DFT (r2SCAN) gives YNi4Ga in Cmmm a closest Ni–Ga contact distance of 2.44 angstrom, a shortest Ni–Ni bond length of 2.44 angstrom and a closest Y–Ni contact distance of 2.77 angstrom.